Calculated properties

According to PET-OMat-S (machine-learned potential), HgAl$_{2}$PbBr$_{4}$ (space group C2/m, No. 12) (remark: without LO-TO splitting) has a highest zone-center phonon of 281 cm-1.